Calculated properties

Compound  Symmetry  System  Theory  Remark  Result
NiₓZn₁₋ₓTiO₃ (x = 0.75)  R3̄  random-alloy phase  r²SCAN+U  -  mean Ni–O NN distance 2.08 Å; mean Zn–O NN distance 2.12 Å
HfₓV₁₋ₓO₂ (x = 0.75)  P2₁/c  random-alloy phase  r2SCAN  -  mean Hf–O NN distance 2.12 Å; mean V–O NN distance 1.98 Å
AlₓTi₁₋ₓN (x = 0.938)  P6₃mc  random-alloy phase  r2SCAN  -  mean Al–N NN distance 1.89 Å; mean Ti–N NN distance 2.01 Å
AgAlₓGa₁₋ₓSe₂ (x = 0.125)  I4̄2d  random-alloy phase  r2SCAN  -  mean Al–Se NN distance 2.40 Å; mean Ga–Se NN distance 2.42 Å
Nb₁₋ₓVₓ (x = 0.5)  Im3̄m  random-alloy phase  r2SCAN  -  average Nb–Nb nearest-neighbor distance 2.79 Å; mean Nb–V NN distance 2.74 Å; average V–V nearest-neighbor distance 2.67 Å
CaCuAuSi₂  I4/mmm  random-alloy phase  r2SCAN  -  mean Cu–Si NN distance 2.44 Å; mean Au–Si NN distance 2.53 Å
Al0.746Pt0.254  Fm-3m  random alloy  r2SCAN  -  average Al–Al nearest-neighbor distance 2.82 Å; mean Al–Pt NN distance 2.71 Å; average Pt–Pt nearest-neighbor distance 2.97 Å
YMgAl0.762In0.238  P-62m  random alloy  r2SCAN  -  mean Y–Al NN distance 3.17 Å; mean Y–In NN distance 3.21 Å; mean Mg–Al NN distance 2.88 Å; mean Mg–In NN distance 2.92 Å
Ba₄GeAs₂P₂  P4̄3n  random-alloy phase  r²SCAN+rVV10  -  mean Ge–As NN distance 2.49 Å; mean Ge–P NN distance 2.37 Å
(GaₓY₁₋ₓ)₂O₃ (x = 0.9375)  C2/m  random-alloy phase  r2SCAN  -  mean Ga–O NN distance 1.94 Å; mean Y–O NN distance 2.16 Å
TiₓZr₁₋ₓS₂ (x = 0.641)  P3̄m1  random-alloy phase  r²SCAN+rVV10  -  mean Ti–S NN distance 2.44 Å; mean Zr–S NN distance 2.54 Å
GdₓDy₁₋ₓVO₃ (x = 0.5)  Pnma  random-alloy phase  r²SCAN+U  One of its two starts of the spins gave no result, and may have been far lower, so its energies are only upper limits  mean Gd–O NN distance 2.45 Å; mean Dy–O NN distance 2.43 Å